First-principles data

A neutral S-on-Bi antisite in MnBiS2Cl (Pnma) (40-atom cell) was studied in DFT (r2SCAN) (remark: not the ground state), where its mean radial displacement of the defect's first coordination shell (positive outward) equals 0.163 angstrom and its largest atomic shift in the host crystal equals 1.041 angstrom.
Within DFT (r2SCAN), a neutral Si vacancy (site 3 of 5) in Ge11Si5 (Cm) (48-atom cell) is found to have a mean radial displacement of the defect's first coordination shell (positive outward) of -0.163 angstrom and a largest atomic shift in the host crystal of 0.229 angstrom.
Within DFT (PBEsol), neutral Vac_Pu in orthorhombic OsPuB₄ (No. 65) (24-atom cell) (remark: not the ground state) is found to have a mean radial displacement of the defect's first coordination shell (positive outward) of -0.026 angstrom and a largest atomic shift in the host crystal of 0.124 angstrom.
Neutral Sr_Au in tetragonal AuPt₃Sr₂As₄ (No. 115) (40-atom cell) was studied in DFT (r2SCAN), where its mean radial displacement of the defect's first coordination shell (positive outward) equals 0.207 angstrom and its largest atomic shift in the host crystal equals 0.209 angstrom.
Within hybrid DFT (HSE06), neutral Vac_Lu (site 2 of 2) in monoclinic NbTaLu₂O₈ (No. 3) (24-atom cell) is found to have a mean radial displacement of the defect's first coordination shell (positive outward) of 0.151 angstrom and a largest atomic shift in the host crystal of 0.312 angstrom.
Neutral Vac_Si (site 3 of 3) in monoclinic SiSn (No. 10) (24-atom cell) was studied in DFT (r2SCAN), where its mean radial displacement of the defect's first coordination shell (positive outward) equals -0.498 angstrom and its largest atomic shift in the host crystal equals 2.435 angstrom.
Neutral Vac_Pd (site 2 of 4) in tetragonal Pd₉Hf₂Mg (No. 123) (24-atom cell) was studied in DFT (r2SCAN), where its mean radial displacement of the defect's first coordination shell (positive outward) equals -0.025 angstrom and its largest atomic shift in the host crystal equals 0.064 angstrom.
Neutral Vac_Sr in trigonal Rh₂SrP₂ (No. 154) (30-atom cell) was studied in DFT (r2SCAN), where its mean radial displacement of the defect's first coordination shell (positive outward) equals -0.047 angstrom and its largest atomic shift in the host crystal equals 0.105 angstrom.
A neutral Al-on-Co antisite (site 3 of 3) in Co5PtAl6 (Cmmm) (36-atom cell) was studied in DFT (PBEsol), where its mean radial displacement of the defect's first coordination shell (positive outward) equals 0.103 angstrom and its largest atomic shift in the host crystal equals 0.119 angstrom.
Within DFT (r2SCAN), a neutral Zn vacancy (site 1 of 4) in Hg2Zn4S3Se3 (P1) (24-atom cell) is found to have a mean radial displacement of the defect's first coordination shell (positive outward) of -0.041 angstrom and a largest atomic shift in the host crystal of 0.162 angstrom.
Within DFT (r2SCAN), neutral Vac_Ag (site 3 of 3) in orthorhombic BiAg₅Sc₆ (No. 71) (24-atom cell) is found to have a mean radial displacement of the defect's first coordination shell (positive outward) of -0.014 angstrom and a largest atomic shift in the host crystal of 0.094 angstrom.
Within DFT (r2SCAN), neutral Vac_C (next to 1 Ta and 5 Ti) in monoclinic Ta₃Ti₅C₄ (No. 8) (24-atom cell) is found to have a mean radial displacement of the defect's first coordination shell (positive outward) of 0.025 angstrom and a largest atomic shift in the host crystal of 0.121 angstrom.